First-principles data

ωB97M-V/SMD//B3LYP-D4 gives the aqueous oxidation of the Si-Si bond of Si(OSiH3)3-SiH3 (a cluster model of silicon under its native oxide) by peracetic acid (3 further explicit waters, etchant at 1 mol/L, multistep oxidation) (remark: this method missed its lab check) an electronic energy of the pre-reaction complex with respect to the separated reactants of -42.4 kJ/mol, a relative electronic energy of TS1 (Si–O formation and H transfer, separated reactants set to zero) of 7.3 kJ/mol, an electronic energy of INT (adduct) relative to infinitely separated reactants of -1.4 kJ/mol, an electronic energy of the second transition state relative to the separated reactants (Si-O forms, Si-Si breaks, O-O breaks and 2 H transfers) of 16.6 kJ/mol and an electronic energy of the product complex relative to the isolated reactants of -596.8 kJ/mol.
rev-vdW-DF2 gives atomic Cl adsorbed on Ni-terminated δ-Ni2Si(100) (axes b < a < c) a shortest interfacial Cl–Ni bond, adsorbate Cl to surface Ni of 2.29 Å.
HISS + one-dimensional multiphonon theory with HSE06 coupling predicts that interstitial Ir in α-quartz SiO2 in P3221 (net spin 2 μB at charge +1 and 1 μB at charge 0, in a metastable form at charge +1) (remark: from an extrapolated curve; other routes probably dominate; depends on where the coupling is taken; such values missed their lab check badly, and real capture can be far faster) has a direct multiphonon electron capture cross-section at 300 K, charge state +1 of 1.1e-20 cm².
RPBE on rescaled rev-vdW-DF2 geometries gives W in place of one Ta atom in the top plane of the Ta(110) surface (remark: the same calculation in rev-vdW-DF2 missed its lab check on pure metals) a formation energy of substitutional W on the Ta site (referenced to the elemental solids) of 0.17 eV and an energy of the impurity at this site relative to the same kind of site 4.6 Å deep (negative means more stable here) of 0.36 eV.
optB88-vdW//rev-vdW-DF2 predicts that an adlayer of atomic Si on Ir(211) (1.09 nm² cell) has a mean energy of formation per adsorbate from SiH4(g) and H2(g) at 0.9 per nm² of -2.25 eV, a mean energy of formation per adsorbate from SiH4(g) and H2(g) at 3.7 per nm² of -2.06 eV, a mean energy of formation per adsorbate from SiH4(g) and H2(g) at 5.5 per nm² of -1.80 eV, a mean energy of formation per adsorbate from SiH4(g) and H2(g) at 7.3 per nm² of -1.64 eV, a mean energy of formation per adsorbate from SiH4(g) and H2(g) at 9.1 per nm² of -1.47 eV and a mean energy of formation per adsorbate from SiH4(g) and H2(g) at 11.0 per nm² of -1.32 eV.
PBEsol predicts that the Ti_Au defect in Au in Fm-3m (remark: it's magnetic in only some functionals) has a local magnetic moment of the Ti defect atom, positive when parallel to the cell's total moment of 0.00 Bohr magnetons.
PBEsol (partly with r2SCAN force constants) + T-matrix and Boltzmann transport gives the Zn_Al defect in zinc blende AlSb (N_defect = 1e20 cm^-3, charge state -1, free-carrier scattering omitted) (remark: the same calculation in r2SCAN missed its lab check on dopants that give free carriers) an average phonon-defect relaxation rate 1/τ at 0.5 THz, mass mismatch only of 0.0087 ns⁻¹, an average phonon-defect relaxation rate 1/τ at 1 THz, mass mismatch only of 0.23 ns⁻¹, an average phonon-defect relaxation rate 1/τ at 1.5 THz, mass mismatch only of 4.3 ns⁻¹, an average phonon-defect relaxation rate 1/τ at 2 THz, mass mismatch only of 7.2 ns⁻¹ and an average phonon-defect relaxation rate 1/τ at 3 THz, mass mismatch only of 1.8 ns⁻¹.
r²SCAN gives an O atom (bonded to 3 Ga; 2.24 Å from the defect) at an O vacancy holding one H (charge +1; as H on metal; the missing O was bonded to 4 Ga; nearest metals Ga at 1.8 Å, Ga at 2.1 Å, Ga at 2.2 Å, Ga at 2.3 Å and Ga at 3.4 Å) in amorphous Ga2O3 (remark: not checked against measurements; a learned potential made the glass; without the cell's charged background, about 0.2 eV higher per unit of positive charge; with the core hole its sign may differ) an initial-state O 1s core-level binding energy shift relative to the O average in the defect-free film of 0.78 eV and an initial-state contribution to the O 1s binding energy shift, referenced to the same atom with no defect present of 0.48 eV.
DLPNO-CCSD(T)/CBS//B3LYP-D4 plus ωB97M-V/SMD solvation predicts that the reaction of HBr with Ga(OH)2(H2O)–PH2 (model compound for GaP) that cleaves the Ga–P linkage in aqueous solution (with 3 extra waters treated explicitly, 1 mol L⁻¹ preassembled etchant, metal first coordinates the incoming group) (remark: this method missed its lab check; includes the metal's uptake of water; the metal may hold too few waters) has a reactant-complex free energy at 25 °C, referenced to the free reactants of -26.6 kJ/mol, a G(TS1) − G(separated reactants) for Ga–Br formation at 25 °C of -7.8 kJ/mol, a relative free energy ΔG of IM1 at 25 °C (bond still intact, new ligand other than water at the metal centre, separated reactants taken as zero) of -49.1 kJ/mol, a G_rel of the 2nd TS (3 H transfers, T = 25 °C, zero at isolated reactants) of 25.1 kJ/mol, a ΔG(separated reactants → Int2) at 25 °C, with the bond still intact and a new ligand other than water on the metal of -21.0 kJ/mol and a free energy of the product complex with respect to the isolated reactants at 25 °C of -44.4 kJ/mol.
transition-state theory on r2SCAN+rVV10 (no better than guessing on published processes) predicts that the initial uptake of bis(ethylcyclopentadienyl)ruthenium after the inhibitor butanal (100 Pa; a full layer wherever it stays) on clean (0001) surface of ruthenium in comparison with amorphous Al2O3 bearing 7.2 OH per square nanometer (precursor partial pressure 10 Pa) (remark: this method missed its lab check on sticking probabilities; first steps on ideal surfaces, not a film's selectivity; one patch of a glass that a learned potential made; the slab has a lower form; this approach missed its lab check on selectivity; uptake on Al2O3 is rough; uptake on Ru(0001) is rough) has a log10 of the relative uptake rate on Ru(0001) versus Al2O3 at 150 °C of 5.2, a log10 of the relative uptake rate on Ru(0001) versus Al2O3 at 250 °C of 4.3 and a log10 of the relative uptake rate on Ru(0001) versus Al2O3 at 350 °C of 3.8.
HSE06-D3(BJ)//r2SCAN+rVV10 predicts that the reaction SiH2Cl* → SiH2* + Cl* (decomposition of an adsorbed fragment; the group's Cl moves to a surface Si atom that is three or more bonds from its site, and its Si atom bonds to a surface Ge atom that is two bonds from its site) at the two atoms of one dimer (Si-SiH2Cl and Si-Cl) on otherwise clean Si0.5Ge0.5(001)-(2×1) coherently strained to Si (−2.0% strain) (cell cross-section 2.36 nm² parallel to the surface) (remark: not checked against measurements; one random arrangement of the alloy; the reference surface relaxed to a lower form) has a reaction energy for forming the product at the most favorable site found of -0.44 eV.
r²SCAN predicts that the Ni_In defect in cubic In2O3 (charge state +1, at the In site with 6 O neighbors at 2.18 Å) (remark: such values missed their lab check) has an O 1s core-electron binding energy shift ΔCEBE referenced to defect-free bulk (initial-state model, mean of 6 atoms at a distance of 1.9 Å from the defect centre) of 0.81 eV and an O 1s core-electron binding energy shift ΔCEBE referenced to defect-free bulk (initial-state model, mean of 2 atoms at a distance of 4.1 Å from the defect centre) of 0.42 eV.
RPBE + defect scattering theory gives Ni on Si's site in TiSi2 in Fddd (with a the shortest axis and c the longest) (remark: not checked against measurements) a Tr(Δρ_0)/(3c) (c → 0) of 26.0 μΩ cm per at.%.
r2SCAN on HSE06 geometries predicts that the Cr_Hf defect in monoclinic HfO2 (charge +1, spin 1/2, about C1 symmetry, nucleus: O with 1 Cr at 2.08 Å and 3 Hf at 2.17 to 2.44 Å, 2.08 Å from the atom with the most spin) (remark: in a test radical the isotropic part was over 25% off the all-electron value) has a ¹⁷O isotropic hyperfine coupling constant of 0.32 MHz and a ¹⁷O dipolar hyperfine coupling T (A∥ = a_iso + 2T) of 4.61 MHz.
r²SCAN predicts that layer-ordered wurtzite AlN with In on 25% of cation sites, all in every second (0001) cation layer (relaxed lattice, Al36In12N48 simulation cell, single ferroelectric domain) (remark: the same calculation in r2SCAN+rVV10 missed its lab check) has a 33 component of the piezoelectric strain tensor d of 4.4 pm/V, a 31 component of the piezoelectric strain tensor d of -2.1 pm/V, a 15 component of the piezoelectric strain tensor d of -4.0 pm/V and a d33,f piezo coefficient of a clamped thin film (c-axis direction) of 3.19 pm/V.
PBE0-D3(BJ) predicts that gaseous ZnCl(NMe2) has a Zn-Cl bond length (central atom to ligand) of 2.073 Å, a Zn-N bond length (central atom to ligand) of 1.789 Å, an intrinsic atomic orbital charge on the central Zn of 1.34 e and a net atomic charge of the central zinc atom by Bader partitioning of 1.08 e.
RPBE//r2SCAN+rVV10 predicts that surface-hydroxylated m-ZrO2(-111) having 4.5 bridging hydroxyls (OH) per nm² and then taking up 3.0 HF/nm² (simulation cell with a 1.33 nm² cross-section parallel to the surface) (remark: a rebuilt layer, which a real surface needn't reach) has a change in the vacuum level from the unmodified surface, with potentials aligned deep in the slab of 0.54 eV.
rev-vdW-DF2//r2SCAN+rVV10 gives the etch step (*Si)2(*SiH)Si(NH2) + HF(g) → (*Si)2SiF(NH2) + *SiH2 (HF breaking the Si-Si dimer bond) on silicon (100) surface in the 2×1 reconstruction with one hydrogen atom at each end of every dimer (computational cell spanning 1.18 nm² in the surface plane) (remark: r2SCAN+rVV10 missed its lab check on barriers) an intrinsic activation barrier (referenced to the adsorbed reactants) of 1.53 eV, a transition-state energy relative to the separated reactants of 0.98 eV and an activation energy of the reverse reaction of 2.35 eV.
r²SCAN gives a Ga atom (neighbours O at 1.78, 1.84, 1.87 and 1.89 Å; nearest metal In at 2.81 Å) in a-InGaZnO4 model prepared by cooling at 270 K/ps (defect-free, melt-quenched sample 1) (remark: not checked against measurements; a learned potential made the glass) an initial-state Ga 1s core-level binding energy shift relative to the Ga average in the defect-free film of 0.16 eV.
HSE06 predicts that interstitial chlorine in amorphous gallium zinc oxide (Ga:Zn = 1:1) (at a site where it rests at charge -1 as a chloride ion, with Cl bonded to Zn at 2.34 Å, Ga at 2.58 Å, Zn at 2.79 Å, Fermi level at the conduction band minimum, against ½Cl2) (remark: a learned potential made the glass; not checked against measurements; one site in one model) has a formation energy at charge -1 of -1.05 eV.
r²SCAN predicts that RhLa2Si3 in P6/mmm (r2SCAN-relaxed structure) has a ρλ along the a axis at constant λ of 35.2 ×10⁻¹⁶ Ω m², a product of bulk resistivity and electron mean free path for current along c, with constant mean free path of 25.4 ×10⁻¹⁶ Ω m² and a ρ·λ (constant-MFP model, with ρ taken as 3/Tr σ) of 31.2 ×10⁻¹⁶ Ω m².
PBEsol ΔSCF on r2SCAN+rVV10 geometries gives a C atom (bonded to 2 H and 2 C) of intact adsorbed EtCOOH on bare Cu(111) (coverage 1.14 per nm²) (remark: its lab check passed, but had no case like this; the hole is probably overscreened in this small cell; a charge-transfer final state, so the main line may lie higher) a C 1s core-electron binding energy (CEBE) from E_F on a scale anchored to one measured line of 286.13 eV.
r²SCAN predicts that the Pt_Ga defect in zinc blende GaAs (net magnetization 2 μB (q = +1), 3 μB (q = 0)) (remark: the spin is unsure) has a ΔQ (+1/0) of 1.66 amu^½ Å and a largest atomic displacement between the +1 and 0 charge states of 0.06 Å.
LAK on r2SCAN geometries gives a Ga atom (bonded to 5 O; 2.93 Å from the defect) at interstitial H (charge +1; as a hydroxyl; nearest metals In at 2.4 Å, In at 2.6 Å, In at 2.7 Å, In at 2.7 Å and Ga at 2.9 Å) in In-Ga-O in the amorphous phase (In:Ga at. ratio 2:1) (remark: such values missed their lab check; a learned potential made the glass) a ⁷¹Ga quadrupole coupling C_Q (eQV_zz/h) of 12.1 MHz.